MoAs₂Te₂ (P3m1, No. 156) by r²SCAN+rVV10 => ρ_calc 6.44 g/cm^3, signed distance to the hull of all other phases (positive above) 9 meV per atom, E_coh 3.60 eV atom⁻¹
LiLaGaNbN₄ (P3₁, No. 144) by r2SCAN => ρ_calc 5.48 g/cm^3, signed distance to the hull of all other phases (positive above) 41 meV per atom, E_coh 5.36 eV atom⁻¹
magnesium silicon arsenide (MgSiAs₂) (Pna2₁, No. 33) by r2SCAN => ρ_calc 3.57 g/cm^3, signed distance to the hull of all other phases (positive above) -18 meV per atom, E_coh 3.45 eV atom⁻¹
aluminium sulfide (Al₂S₃) (Cmc2₁, No. 36) by r²SCAN+rVV10 => ρ_calc 2.30 g/cm^3, E_coh 4.58 eV atom⁻¹ [measured: Al2S3 (P61): cohesive energy 4.59 eV per atom (heats of formation); Al2S3 (wurtzite, P63mc): density 2.55 g/cm³]
Hg2GeSe4 (Pc) by r²SCAN+rVV10 => ρ_calc 7.06 g/cm^3, signed distance to the hull of all other phases (positive above) -14 meV per atom, E_coh 2.61 eV atom⁻¹ [measured: Hg2GeSe4 (low-temperature tetragonal, I-4): density 7.241 g/cm³ (150 K, calculated from lattice parameters, X-ray)]
Zn₄BeO₅ (P2₁, No. 4) by r2SCAN => ρ_calc 5.50 g/cm^3, signed distance to the hull of all other phases (positive above) 20 meV per atom, E_coh 4.27 eV atom⁻¹
KPbAs (Pnma, No. 62) by r²SCAN+rVV10 => ρ_calc 5.45 g/cm^3, signed distance to the hull of all other phases (positive above) 50 meV per atom, E_coh 2.77 eV atom⁻¹
V5SiC2 (I4/mcm) by r2SCAN => ρ_calc 6.01 g/cm^3, signed distance to the hull of all other phases (positive above) 16 meV per atom, E_coh 6.02 eV atom⁻¹, density of states at the Fermi energy 0.39 per eV per atom
Nb₄V₂B₆C₃ (C2/m, No. 12) by r2SCAN => ρ_calc 6.66 g/cm^3, E_coh 6.98 eV atom⁻¹, density of states at the Fermi energy 0.363 per eV per atom
PtCuBe2 (Fm-3m) by r²SCAN+rVV10 => ρ_calc 10.95 g/cm^3, signed distance to the hull of all other phases (positive above) 12 meV per atom, E_coh 4.97 eV atom⁻¹, density of states at the Fermi energy 0.29 per eV per atom
ScMo6As2Se6 (R-3) by r2SCAN => ρ_calc 6.90 g/cm^3, signed distance to the hull of all other phases (positive above) 170 meV per atom, density of states at the Fermi energy 0.44 per eV per atom
nickel bromate (Ni(BrO₃)₂) (P2₁/c, No. 14) by r²SCAN+U => ρ_calc 4.16 g/cm^3, signed distance to the hull of all other phases (positive above) 78 meV per atom
LiMoRuIn (F-43m) by r²SCAN+rVV10 => ρ_calc 8.87 g/cm^3, signed distance to the hull of all other phases (positive above) 138 meV per atom, E_coh 4.30 eV atom⁻¹, density of states at the Fermi energy 0.05 per eV per atom
Mo₄C₃ (C2/m, No. 12) by LDA => ρ_calc 9.25 g/cm^3, signed distance to the hull of all other phases (positive above) 132 meV per atom, density of states at the Fermi energy 0.36 per eV per atom
La₃Mg (Pm3̄m, No. 221) by r2SCAN => ρ_calc 5.41 g/cm^3, signed distance to the hull of all other phases (positive above) 28 meV per atom, E_coh 3.41 eV atom⁻¹, density of states at the Fermi energy 1.22 per eV per atom
LaFe₆Pt₂TlSb₂₄ (R3̄, No. 148) by r2SCAN => ρ_calc 8.47 g/cm^3, signed distance to the hull of all other phases (positive above) 26 meV per atom, E_coh 3.30 eV atom⁻¹
LaCdZn2P3 (P63mc) by PBEsol => ρ_calc 5.34 g/cm^3, signed distance to the hull of all other phases (positive above) 14 meV per atom
LiSc₂Cu (F4̄3m, No. 216) by r2SCAN => ρ_calc 3.83 g/cm^3, signed distance to the hull of all other phases (positive above) 324 meV per atom, E_coh 3.21 eV atom⁻¹, density of states at the Fermi energy 0.15 per eV per atom
metaboric acid (HBO₂) (Cc, No. 9) by r2SCAN => ρ_calc 2.59 g/cm^3, signed distance to the hull of all other phases (positive above) 47 meV per atom [measured: HBO2 (cubic, P-43n): density 2.487 g/cm³ (single crystal)]
Cu₂SbTeSe₂ (Imm2, No. 44) by r2SCAN => ρ_calc 5.79 g/cm^3, signed distance to the hull of all other phases (positive above) 87 meV per atom, E_coh 3.05 eV atom⁻¹, density of states at the Fermi energy 0.59 per eV per atom
MgBeS2 (P41212) by r2SCAN => ρ_calc 2.15 g/cm^3, signed distance to the hull of all other phases (positive above) 90 meV per atom, E_coh 4.21 eV atom⁻¹
Na₃Sc₂V₃O₁₂ garnet by r2SCAN => ρ_calc 3.38 g/cm^3, signed distance to the hull of all other phases (positive above) -47 meV per atom, E_coh 5.85 eV atom⁻¹
In4Se3 (Pnnm) by r2SCAN => ρ_calc 5.77 g/cm^3, signed distance to the hull of all other phases (positive above) 18 meV per atom, E_coh 3.02 eV atom⁻¹
KSr₃Ti₂Ta₂O₁₂ (P4/mmm, No. 123) by r2SCAN => ρ_calc 6.34 g/cm^3, signed distance to the hull of all other phases (positive above) -1 meV per atom, E_coh 6.56 eV atom⁻¹, density of states at the Fermi energy 0.19 per eV per atom